{"compound": "Zr4CoGa", "space_group": "P4/mcc", "system": "neutral Ga-on-Co antisite, 24-atom cell, from the pure elements", "method": "r²SCAN+rVV10", "defect formation energy [eV]": -0.89}